Q: What does MACE-MPA-0 (machine-learned potential) give for HgZn3Se2Te2 (space group Pm) (remark: without LO-TO splitting)?
A: The highest zone-center phonon frequency is 194 cm-1.

Q: What does MACE-MPA-0+D3(BJ) (machine-learned potential) give for In2Ga2SbAs3 (space group No. 6) (remark: without LO-TO splitting)?
A: The highest zone-center phonon frequency is 247 cm-1.